{"compound": "Bi2Ge2O7", "space_group": "Fd-3m, No. 227", "system": "at the lattice parameters of Bi2Sn2O7", "method": "DFT-LDA", "computed smallest direct gap [eV]": 1.795}
{"compound": "La4TiAsTe2", "space_group": "P2/m", "method": "r²SCAN", "volume [Å³ per atom]": 33.2}